Simulation summary

Cr2SbTe (11-20) surface in P-6m2, 6.0 Å thick film
functional: DFT (PBEsol)
magnetic moment: 1.66 Bohr magnetons per atom

Co2MnWP2 in Pmn21
functional: DFT (PBE)
magnetic moment: 0.57 Bohr magnetons per atom